Calculated properties

- BaCaOS (P63mc): SevenNet-l3i5 (machine-learned potential) bulk modulus B 46 GPa
- Ga4PAs2Sb (I-4): GGA-PBEsol bulk modulus B 68 GPa